At the MACE-MPA-0 (machine-learned potential) level, Ta1 V6 Zr1 (space group Amm2, #38) shows a lowest zone-center optical phonon frequency (negative if imaginary) of 93.17 cm-1. According to r2SCAN+D3(BJ), C2H6Hg2O6S2 (space group C2/c, #15) (P = 4.5 GPa) has a lowest zone-center optical phonon frequency (negative if imaginary) of 28.66 cm-1. At the DFT-PBEsol level, Ba1 Li1 Si1 (space group P63/mmc, #194) (remark: doubtful) shows a c of 8.520 Å. According to DFT-r2SCAN, Ga1 Ta2 (space group I4/mmm, #139) has a mass per unit volume of 14.07 g/cc, a mean nearest-neighbour distance of 2.813 Å, a cell length a of 3.412 Å, a c of 8.751 Å and a ⟨d⟩ from the Ga site to its 14 NNs of 3.001 Å. According to AM05, GeTiO3 (space group P4mm) (at 16 GPa) (remark: doubtful) has a me* of 0.86 mₑ. According to DFT-r2SCAN, Hf1 S6 Ta1 Zr1 (space group Cm, #8) (remark: doubtful: it includes the strain energy of another functional's geometry) has an enthalpy of formation of -1.58 eV per atom. According to DFT-PBEsol, Al1 Cu3 In2 Y3 (space group Ama2, #40) has a V/N of 19.7 Å3/atom. According to BEEF-vdW, sodium hydrogen sulfide (space group P4/nmm, #129) (remark: doubtful: it relaxed to a cell whose proportions differ from the given one's by over 8%) has an energy at which optical absorption first reaches 10 per micrometre of 4.091 eV, a reflectance at 589 nm of 7.526 %, an index of refraction at 589 nm of 1.756, a k (589 nm) of 0.000, an index of refraction at 193 nm of 2.058 and a k (193 nm) of 0.758. According to HSE12s, TiNiAgAl (space group F-43m) has a single-crystal elastic constant C13 of 129.6 GPa, a single-crystal elastic constant C33 of 144.8 GPa, a single-crystal elastic constant C44 of 73.29 GPa and a ν_VRH of 0.391. At the DFT-r2SCAN level, CaCoNiSi2 (space group I-4m2) (on the lattice of CaCoNiGe2) shows a net magnetic moment μ of 0.21 Bohr magnetons per atom. At the DFT-HSE06 level, Cs1 Ge2 H6 K1 (space group Pm, #6) shows a computed band gap Eg of 3.20 eV. At the DFT-PBEsol level, TiMoGe (space group Pnma) shows a V/N of 15.4 Å3/atom. According to vdW-DF-cx, PdSeBr (space group C2/m) (on the lattice of PdSBr) (remark: doubtful) has a mh* (harmonic average over directions) of 1.536 mₑ. At the DFT-r2SCAN level, Al6 Cu1 (space group I4/mmm, #139) (-2.25% biaxial strain parallel to (001), zero out-of-plane strain) shows a computed band gap Eg of 0.00 eV. According to MACE-MPA-0 (machine-learned potential), B4As3P (space group P-43m) has a Vickers hardness HV from an empirical formula of 12.60 GPa, a speed of sound (longitudinal, polycrystalline) of 7.814 km s⁻¹, a shear sound speed (polycrystalline) of 4.228 km s⁻¹ and an elastic Debye temperature θD of 593.0 K. According to TASK, C6H6O7 (space group P212121, #19) (P = 0.5 GPa) (remark: doubtful) has a mh* (harmonic average over directions) of 7.841 mₑ.